Simulation summary

monoclinic HfO2 (P21/c), interstitial O next to interstitial O, charge +1, spin 1/2, about C1 symmetry, nucleus: Hf with 8 O at 2.04 to 2.82 Å, 2.82 Å from the atom with the most spin
functional: hybrid DFT (HSE06)
net unpaired spin inside the atomic Voronoi polyhedron: -0.002 electrons
site-projected net spin of p character (PAW sphere): 0.001 electrons
d contribution to the site's PAW-sphere spin magnetisation: -0.003 electrons

Ti dopant on the Hf site at the 180° (100) domain wall in orthorhombic Pca2_1 Hf₀.₅Zr₀.₅O₂, with the tetragonal pattern reversed and the polar layers in register, cations ordered in planes that alternate along c, charge 0, defect at (0, 0, 0) of the non-polar parent's cell, one defect per 51 Å² of wall, wall moving with oxygen crossing the cation plane
functional: HSE06 on r2SCAN+rVV10 geometries
remark: not checked against measurements
total barrier to moving the same area of domain wall with no defect present: 0.106 eV

gaseous FeCl2(CO)3⁻, doublet, anion of: tricarbonyldichloroiron
functional: ωB97X-D3(BJ)
Hirshfeld charge q(Fe): -0.05 e
charge on each chlorine atom by Hirshfeld partitioning: -0.41 e
least positive Hirshfeld partial charge among the CO ligands: -0.13 e
highest sum of the C and O Hirshfeld charges within one carbonyl ligand: -0.01 e
spin population (Hirshfeld) of the iron atom: 1.04
Hirshfeld spin population per Cl atom: 0.04

substitutional nitrogen impurity (N_O) in amorphous In-Ga-Zn-O of composition In:Ga:Zn = 5:1:3, at an O site originally bonded to Zn at 1.99 Å, In at 2.05 Å, In at 2.09 Å
functional: HSE06 (relaxed in HSE06)
remark: a learned potential made the glass; not checked against measurements, and a related check on crystals missed; one site in one model
O-vacancy filling reaction energy vs. ½N₂ (q_empty = 0, q_filled = -1, E_F at CBM, favorable below zero): 1.86 eV
O-vacancy filling reaction energy vs. ½N₂ (q_empty = +2, q_filled = -1, E_F at CBM, favorable below zero): 1.78 eV

wurtzite GaN (P63mc), Au on Ga's site
functional: DD-RSH-CAM
remark: spin-orbit coupling matters here, and is left out; less sure for a partly filled d or f shell
E(+1/0) - E_VBM: 1.25 eV
E_CBM - E(+1/0): 2.39 eV
E(0/-1) - E_VBM: 1.92 eV
E_CBM - E(0/-1): 1.71 eV
E(-1/-2) - E_VBM: 2.56 eV
E_CBM - E(-1/-2): 1.07 eV

gaseous BH2OC(CH3)(CHC(CH3)(O))
functional: ωB97X-D3(BJ)
dipole moment μ: 5.10 D

amorphous In-Zn oxide (In:Zn = 1:1), Zn atom (bonded to 4 O at 1.90 to 2.04 Å), defect-free, quenched sample 1
functional: HSE06 on r2SCAN geometries
remark: such values missed their lab check; a learned potential made the glass
C_Q(⁶⁷Zn): -26.6 MHz

SiMeCl3 adsorbed on Ru(0001), with a quarter layer of O in hcp hollows (2×2), coverage 0.99 per nm², reacted: split into SiCH3Cl (on O and Ru) and 2 × Cl (on Ru), 2 Si-Cl bonds opened
functional: vdW-DF2
remark: not checked against measurements; other products may be lower
reactive adsorption energy E_ads vs. gas-phase adsorbate (more negative = stronger binding): -1.40 eV

Rh-terminated Pnma Rh2Si(001) with a flat, clean surface, cut with its top layer 0.66 Å above the next (Si) layer, primitive surface cell
functional: r2SCAN + Boltzmann transport
remark: this method missed its lab check on pure metals
1 − p, with p the Fuchs specularity parameter (0 for specular reflection): 0.279
Δρ·d per surface, thick-film limit, averaged over current directions: 8.06 μΩ cm nm
resistivity increase due to surface scattering times film thickness, per surface, for thick films carrying current along [010]: 8.14 μΩ cm nm
resistivity increase due to surface scattering times film thickness, per surface, for thick films carrying current along [100]: 7.98 μΩ cm nm
unrelaxed 1 − p, with p the Fuchs specularity parameter (0 for specular reflection): 0.280
(ρ − ρ_bulk)·d per surface of a thick film in the fully diffuse limit: 28.91 μΩ cm nm

tetragonal (P42/nmc) HfO2 with La on 6.25% of the cation sites, Ce on 3.12% of the cation sites and compensating vacancies on 1.56% of the O sites, stress-free, one quasi-random Hf29La2CeO63 cell
functional: HSE06 on r2SCAN+rVV10 geometries
remark: not checked against measurements; the tetragonal cell is distorted, and is tetragonal only on average
highest occupied energy level vs. that of the polar Pca2_1 polymorph, aligned on the anions: 0.17 eV
ΔE_C relative to the polar Pca21 phase (aligned at the anions): -0.43 eV

gaseous WOCl4(SMe2), name: tetrachloro(dimethyl sulfide)oxotungsten
functional: ωB97M-V//ωB97X-D3(BJ)
remark: not checked against measurements; far from the other functionals
adiabatic electron affinity (EA_a): 3.57 eV
anion VDE: 3.76 eV

clean tungsten (110) surface, inhibitor layer of butanal (bound by butanal → C4H7O* + ½ H2), 1.48 nm² cell
functional: RPBE//r2SCAN+rVV10
remark: r2SCAN+rVV10 missed its lab check on layers' densities and losses
differential adsorption reaction energy per molecule, 4 → 4.7 molecules/nm² (negative = exothermic): 1.96 eV

Ir(acac)(CO)₂ + BCl₃ → IrCl(CO)₂ + BCl₂OC(CH₃)(CHC(CH₃)(O)) (ligand exchange, gas phase), acac: acetylacetonate
functional: transition-state theory with Eckart tunneling on PW6B95-D3(BJ)//ωB97X-D3(BJ)
remark: not checked against measurements; overstated, as the saddle lies below the reactants
log10 of the bimolecular rate constant in cm³/(molecule·s) at 100 °C (high-pressure limit): -16.0
log10 of the bimolecular rate constant in cm³/(molecule·s) at 200 °C (high-pressure limit): -15.9
log10 of the bimolecular rate constant in cm³/(molecule·s) at 300 °C (high-pressure limit): -15.7
log10 of the bimolecular rate constant in cm³/(molecule·s) at 400 °C (high-pressure limit): -15.6

TaF₅ adsorbed on the (10-12) facet of TaSi₂ with Si as the terminating layer
functional: optB88-vdW//rev-vdW-DF2
remark: the same calculation in rev-vdW-DF2 missed its lab check on binding energies
harmonic Gibbs free energy of adsorption at 10 Pa and 200 °C: 0.38 eV
harmonic Gibbs free energy of adsorption at 10 Pa and 300 °C: 0.62 eV
harmonic Gibbs free energy of adsorption at 10 Pa and 400 °C: 0.86 eV

a-SiO₂ with an OH site density of 4.1 sites/nm², tetrakis(dimethylamido)hafnium adsorbed on a full inhibitor layer of 2,2,6,6-tetramethyl-3,5-heptanedione (enol) (bound by Hthd + OH* → C11H19O2* + H2O; 1.4 per nm²), less one molecule per cell,, 1.45 nm² cell
functional: r2SCAN+rVV10
remark: not checked against measurements; one patch of a glass that a learned potential made; the slab has a lower form
adsorption energy for molecular (undissociated) adsorption, negative if favourable: -1.19 eV

gaseous Ti(C4H9O)(C6H6NO)2(OiPr) (C4H9O has SMILES CC(C)C[O-], C6H6NO has SMILES [O-]Cc1ccccn1), from the crystal with space group P21/c, 4 formula units per primitive cell
functional: rev-vdW-DF2
dipole moment μ: 7.46 D
mean Ti-O bond length: 1.886 Å
mean Ti-N bond length: 2.274 Å